compound  space group  system  functional  remark  result
MoSSe  P-6m2  uniaxially strained by -1.6% along [1-100]  PBE+D3(BJ)  -  atomic volume 18.3 Å³ per atom
MgZn<sub>3</sub>SnO<sub>6</sub>  R3m  -  DFT (PBE)  -  atomic volume 12.3 Å³ per atom
AlB<sub>5</sub>N<sub>6</sub>  P-62m  +3% (0001) biaxial strain  GFN1-xTB (tight binding)  -  strain energy 46.14 meV atom⁻¹; mean in-plane stress σ<sub>∥</sub> (positive = tensile) 22.30 GPa
W<sub>4</sub>S<sub>3</sub>Se<sub>4</sub>Te  Cm  -  PET-OMAD-S+D3(BJ) (machine-learned potential)  -  G<sub>VRH</sub> 48.62 GPa; E<sub>VRH</sub> 119.7 GPa; VRH Poisson's ratio 0.231
BiAsSe<sub>2</sub>Te  -  isolated sheet, in the BiSbSe<sub>2</sub>Te lattice  DFT (PBE)  -  calculated direct gap E<sub>g</sub>,dir 1.024 eV
LiBiV<sub>2</sub>O<sub>7</sub>  P2<sub>1</sub>  -  r2SCAN meta-GGA  -  net magnetization 0.00 μB/atom
Ge<sub>7</sub>Si  Amm2  sheared by +6.75% between the [001] and [100] axes  Tersoff (force field)  without LO-TO splitting  maximum zone-center phonon frequency (no LO-TO splitting) 432 cm^-1
MgCr<sub>4</sub>S<sub>8</sub>  R3m  -  HSE06 hybrid DFT  -  largest atomic spin magnetic moment 3.090 μ_B